* BaGdAgTe2Se (space group Cmcm, #63): r2SCAN+rVV10 average partial charge on silver by Bader partitioning 0.08 e, average partial charge on barium by Bader partitioning 1.43 e, average partial charge on gadolinium by Bader partitioning 1.79 e, average partial charge on tellurium by Bader partitioning -1.09 e, average partial charge on selenium by Bader partitioning -1.12 e
* intermetallic BaMg6Sn2 (space group P4/mmm, #123): r²SCAN average partial charge on barium by Bader partitioning 1.25 e, average partial charge on magnesium by Bader partitioning 0.54 e, average partial charge on tin by Bader partitioning -2.24 e
* protactinium palladium silicide PaPdSi (space group P3m1, #156): r²SCAN average partial charge on protactinium by Bader partitioning 1.73 e, average partial charge on palladium by Bader partitioning -1.24 e, average partial charge on silicon by Bader partitioning -0.49 e
* scandium zirconium phosphide ScZr2P (space group Cmcm, #63): r²SCAN average partial charge on scandium by Bader partitioning 1.28 e, average partial charge on zirconium by Bader partitioning 0.37 e, average partial charge on phosphorus by Bader partitioning -2.02 e